## Sr₄Ca₃, (110) surface slab, ≈10-Å-thick layer, film plane {110} in the underlying cubic frame, outermost Ca exchanged for Sc
HSE06 results
density of states within about 0.2 eV of the Fermi level: 1.528 states/eV per atom

## MoPd2 (space group Cmcm), (110) surface, 8.3 Å film
r2SCAN results
density of states within about 0.2 eV of the Fermi level: 0.964 states/eV per atom